Calculations on ScTi2AlC (P4/mmm) with r2SCAN yield a number of electrons in occupied 2p states per C atom of 3.4 and an EF-referenced center of mass of the occupied C 2p partial DOS of -3.40 eV.